Formula, Case, Method, Result
the gas-phase protolysis WH2Cp2 + CH3CH2OH → WH2(CH3CH2O)Cp + CpH, -, ωB97X-D3(BJ), "distance between the newly bonded W and O atoms in the first product 1.83 angstrom; Mayer bond index for the W-O bond formed in the first product 1.17; Hirshfeld stockholder charge on the first product's tungsten atom 0.31 e; new H–C bond length in the second product 1.11 angstrom; H-C Mayer BO (bond formed, product 2) 0.92"
gaseous WO2(NEt2)2, name: bis(diethylamido)dioxotungsten, ωB97X-D3(BJ), r(W-O) (center to ligand) 1.717 angstrom; r(W-N) (center to ligand) 1.935 angstrom; N–W–N valence angle 109 deg; smallest ∠(N–W–O) 107 deg; ∠(N–W–O)_max 109 deg; O–W–O valence angle 115 deg